Computed values

Within r²SCAN+rVV10, Sr2AuO2I (R-3m) is found to have a total magnetic moment per atom of 0.00 μB per atom.